Simulation summary

PET-MAD-S 1.6 (machine-learned potential) run on FrNa2LiCu2P2 (#12) (remark: doubtful: the cell and its end members may not have kept one structure) finished: E_mix (ref. FrNa2Cu3P2 and FrNa2Li3P2, both R-3m) = -28.48 meV per atom